Computed values

| Formula | System | Theory | Remark | ΔE_uptake of the ligand [eV] |
|---|---|---|---|---|
| fluorinated α-Al2O3(0001) with 15.3 F/nm² | reaction Al(hfac)* + F* + Hhfac(g) → Al(hfac)2* + HF(g) at a top Al atom (originally bonded to 3 O and 3 F), 1.37 nm² cell | rev-vdW-DF2//r2SCAN+rVV10 | not checked against measurements; a state may be metastable | -0.04 |